{"compound": "amorphous InGaZnO4", "system": "Ga atom (bonded to 4 O; 3.75 Å from the defect) at an O vacancy (charge +2; the missing O was bonded to 1 In and 3 Zn; nearest metals Zn at 2.2 Å, In at 2.2 Å, Zn at 2.4 Å, Zn at 2.5 Å and Zn at 3.3 Å)", "method": "DFT (r2SCAN)", "remark": "not checked against measurements; a learned potential made the glass; without the cell's charged background, about 0.2 eV higher per unit of positive charge; with the core hole its sign may differ", "initial-state Ga 1s binding-energy shift (relative to its element's mean in the defect-free film) [eV]": -0.29, "initial-state Ga 1s binding-energy shift (relative to the same atom without the defect) [eV]": -0.25}
{"compound": "4H-SiC", "system": "Siᵢ, 4H polytype, charge +3, spin 1/2, about C3v symmetry, nucleus: C with 4 Si at 1.87 to 1.90 Å, 4.7 Å from the atom with the most spin, mean of 3 alike", "method": "r2SCAN on HSE06 geometries", "remark": "this charge is never the stable one", "net spin on the atom (in its Voronoi cell) [electrons]": 0.008}
{"compound": "cubic Sc2O3", "space_group": "Ia-3", "system": "F on O's site next to a vacancy of O, in its lowest form at each charge", "method": "hybrid DFT (HSE06)", "remark": "the supercell may bias an open shell's anisotropy; not checked against measurements", "change in formation energy at a hydrostatic volume change of -1.5% (charge 0) [meV]": 42, "change in formation energy at a hydrostatic volume change of +1.5% (charge 0) [meV]": -50, "change in formation energy at -2% biaxial strain in the (001) plane in the most favourable orientation (charge 0) [meV]": -27, "change in formation energy at +2% biaxial strain in the (001) plane in the most favourable orientation (charge 0) [meV]": -144, "change in formation energy at -1% strain under uniaxial stress along [110] in the most favourable orientation (charge 0) [meV]": -16, "change in formation energy at +1% strain under uniaxial stress along [110] in the most favourable orientation (charge 0) [meV]": -34}
{"compound": "HfO₂", "space_group": "Pca2₁", "system": "Wᵢ", "method": "DFT (r2SCAN)", "Bader charge of the W atom (defect charge +6) [e]": 3.05, "Bader charge of the W atom (defect charge +5) [e]": 2.71, "Bader charge of the W atom (defect charge +4) [e]": 2.34, "Bader charge of the W atom (defect charge +3) [e]": 1.96, "Bader charge of the W atom (defect charge +2) [e]": 1.56, "Bader charge of the W atom (defect charge +1) [e]": 1.25}
{"compound": "clean (0001) facet of Co", "system": "reaction AlMe2(OiPr) → C5H12AlO* + H* (by C-H scission; AlMe2(OiPr) = isopropoxodimethylaluminium), lateral cell area 0.84 nm², under 10 Pa of gas", "method": "transition-state theory on r2SCAN+rVV10", "remark": "this method missed its lab check on sticking probabilities; assumes that the H is carried off; with estimated vibrations", "log10 of the net rate per site in s⁻¹, ignoring competing reactions (150 °C)": 4.4, "log10 of the net rate per site in s⁻¹, ignoring competing reactions (250 °C)": 4.3, "log10 of the net rate per site in s⁻¹, ignoring competing reactions (350 °C)": 4.3, "log10 of the net rate per site in s⁻¹, ignoring competing reactions (450 °C)": 4.3}
{"compound": "gas-phase reaction InMe2(NHMe) → InMe2 + NHMe", "method": "ωB97M-V//PBE0-D3(BJ)", "remark": "not checked against measurements", "bond dissociation enthalpy at 298 K [kJ/mol]": 288.9, "Gibbs energy of reaction at 298 K and 1 bar [kJ/mol]": 238, "Gibbs energy of reaction at 500 K and 1 bar [kJ/mol]": 202, "Gibbs energy of reaction at 700 K and 1 bar [kJ/mol]": 166}
{"compound": "TiN(111) with a complete O monolayer at the would-be N positions and 1/3 ML of H bound to O", "system": "N atom (in C6H20N3Sn, which has no bond to the surface; bonded to H, 2 C and Sn; donating an H bond to O; one of 2 alike) of reacted Sn(NMe2)4 (split into C6H20N3Sn (with H2 from the slab, with no bond to the surface) and C2H7N (with H from the slab, with no bond to the surface)), surface coverage 1.08 nm⁻²", "method": "r2SCAN on r2SCAN+rVV10 geometries", "remark": "an idealized termination; other products may be lower", "Bader charge of N (ground state) [e]": -1.20, "range of the initial-state N 1s shifts over the like atoms (highest less lowest) [eV]": 0.15}
{"compound": "gaseous RhCp(N2)", "system": "name: (cyclopentadienyl)(dinitrogen)rhodium", "method": "B2GP-PLYP-D3(BJ)//ωB97X-D3(BJ)", "remark": "not checked against measurements; a ground state's spin is unsure; spin-contaminated", "vertical ionization energy [eV]": 6.70}
{"compound": "surface-bound NH₃ on the (111) facet of nickel", "system": "in-plane cell area 0.85 nm²", "method": "r2SCAN+rVV10//rev-vdW-DF2", "remark": "not checked against measurements", "mean adsorption energy per adsorbate (negative if bound) (1.2 per nm²) [eV]": -1.05, "mean adsorption energy per adsorbate (negative if bound) (2.4 per nm²) [eV]": -0.95, "mean adsorption energy per adsorbate (negative if bound) (3.5 per nm²) [eV]": -0.86, "mean adsorption energy per adsorbate (negative if bound) (4.7 per nm²) [eV]": -0.77, "mean adsorption energy per adsorbate (negative if bound) (5.9 per nm²) [eV]": -0.66}
{"compound": "bare W(110)", "system": "MoCl5 adsorbed on a full inhibitor layer of bis(dimethylamino)dimethylsilane (bound by SiMe2(NMe2)2 → SiC4H12N* + C2H6N*; 1.3 per nm²), 1.48 nm² cell", "method": "r2SCAN+rVV10", "remark": "the adsorbed precursor is ionized, so this holds only at about one per cell", "shortest distance from the molecule's Cl to an inhibitor's H [Å]": 2.54, "height of the precursor's Mo above the undisturbed layer's top heavy atom [Å]": 2.5, "net Bader charge of the adsorbed molecule [e]": -0.88}
{"compound": "the reaction Ti(N(CH3)2)2Cl2* + AlCl3* → Ti(N(CH3)2)2Cl* + AlCl4* on Al-terminated γ-TiAl(110)", "method": "optB88-vdW//rev-vdW-DF2", "remark": "the same calculation in rev-vdW-DF2 missed its lab check; further bonds break past the saddle", "activation barrier from the separately adsorbed reactants [eV]": 0.98}
{"compound": "gas-phase reaction PMe2 → PMe + Me", "method": "a collision-limit estimate on ωB97M-V//PBE0-D3(BJ)", "remark": "not checked against measurements", "log10 of an upper bound on the high-pressure rate constant in s⁻¹ (200 °C)": -14.5, "log10 of an upper bound on the high-pressure rate constant in s⁻¹ (300 °C)": -8.9, "log10 of an upper bound on the high-pressure rate constant in s⁻¹ (400 °C)": -5.0}
{"compound": "interstitial F in non-crystalline In-Zn oxide of metal ratio In:Zn = 1:1", "system": "fluoride site in the -1 state, F–cation distances 2.02 Å (In) and 2.05 Å (Zn), EF at the CB edge, ref. ½F₂", "method": "HSE06 (relaxed in HSE06)", "remark": "a learned potential made the glass; not checked against measurements; one site in one model", "formation energy (charge -1) [eV]": -2.32}
{"compound": "4-formula-unit SrTiO₃ perovskite supercell with 1 Zr substituted for Ti", "system": "P4 phase, epitaxially strained in the (001) plane to match SrVO₃", "method": "DFT-LDA", "remark": "not checked against measurements; for one orientation of the dopants", "strain energy relative to the stress-free cell [meV per formula unit]": 91.3, "mean in-plane stress (positive if tensile) [GPa]": -9.4, "imposed biaxial strain (positive if tensile) [%]": -3.38}
{"compound": "the reaction Ru(cod)(CO)3* → Ru(cyclo[CCH2CH2CHCHCH2CH2CH])(CO)3* + H* on Ru(0001)", "system": "cod: 1,5-cyclooctadiene", "method": "RPBE//rev-vdW-DF2", "remark": "this method puts whole depositions too far uphill; a ligand is bound by another atom than usual", "reaction energy (each species adsorbed separately) [eV]": 0.13}
{"compound": "otherwise H-terminated Si(001)-(2×1) with rebonded SB steps", "system": "reaction Al(CH3)3(g) → Al(CH3)2* + CH3* (dissociative adsorption) at two neighbouring rebonded atoms at a step's foot (bare Si and bare Si), A = 4.73 nm² per surface cell", "method": "rev-vdW-DF2//r2SCAN+rVV10", "remark": "not checked against measurements", "adsorption energy before reaction (negative if bound) [eV]": -1.02, "reaction energy (from the separated reactants to the product) [eV]": -2.77}